Computed values

When In3AlP2As2 [Fmm2] is calculated with SevenNet-0 (machine-learned potential), the θD^el is 258.2 K.
We ran MACE-MPA-0 (machine-learned potential) on nickel palladium boride (NiPd7B4) [Cm] and found that its θD^el is 331.4 K.
We ran DFT-PBEsol on cadmium zinc selenide (Cd4ZnSe5) [R3m] and found that its θD^el is 193.7 K.
We ran DFT-PBEsol on LaPd2Zn2 [Fmmm] and found that its θD^el is 177.9 K.
We ran SevenNet-l3i5 (machine-learned potential) on the Mn-Co compound MnCo5 [Amm2] and found that its θD^el is 492.4 K.
We ran SevenNet-l3i5 (machine-learned potential) on Cs2PbGe2Te4 [C2/m] and found that its θD^el is 103.7 K.
When copper nickel tin antimonide (CuNi3Sn2Sb) [Cm] is calculated with DFT-PBEsol, the θD^el is 300.8 K.
We ran DFT-PBEsol on the Zr-Ga-Al compound ZrGa2Al [I-4m2] and found that its θD^el is 464.1 K.
When the Ba-Cu-Au compound Ba4CuAu2 [C2/m] is calculated with PET-OMat-S (machine-learned potential), the θD^el is 113.3 K.
When hafnium titanium nitride (HfTiN) [C2/m] is calculated with DFT-PBEsol, the θD^el is 427.7 K.
When Ga3AlP3As [Pm] is calculated with DFT-PBEsol, the θD^el is 413.7 K.
When InAl2BP4 [Amm2] is calculated with DFT-r2SCAN, the θD^el is 493.0 K.
When molybdenum tungsten aluminum oxide (MoW2Al3O12) [C2/m] is calculated with CHGNet 0.3.0 (machine-learned potential), the θD^el is 490.2 K.
When the Ta-Nb compound Ta2Nb [P-3m1] is calculated with DFT-PBEsol, the θD^el is 267.4 K.
We ran DFT-PBEsol on Rb2PdCl3I [Amm2] and found that its θD^el is 141.2 K.
When Sr7Ca3 [P-1] is calculated with DFT-PBEsol, the θD^el is 144.2 K.
When the Fe-Pd-Ni compound FePd8Ni2 [C2/m] is calculated with EAM (force field), the θD^el is 302.8 K.
When calcium scandium silver telluride (Ca2ScAgTe4) [P2/m] is calculated with DFT-r2SCAN, the θD^el is 228.0 K.
We ran DFT-HSE06 on barium strontium calcium sulfide (Ba2SrCaS4) [Cmmm] and found that its θD^el is 302.7 K.
When Ca2Ir2RuAu [C2/m] is calculated with DFT-r2SCAN, the θD^el is 282.9 K.
When Si6CSn5 [C2] is calculated with SevenNet-0 (machine-learned potential), the θD^el is 256.5 K.
We ran DFT-r2SCAN on Au4Cu2Li3 [C2/m] and found that its θD^el is 222.5 K.
When Nb6TeS [Pm-3] is calculated with DFT-r2SCAN, the θD^el is 397.7 K.
We ran DFT-PBEsol on yttrium hafnium nitride (Y2Hf2N3) [C2/m] and found that its θD^el is 469.2 K.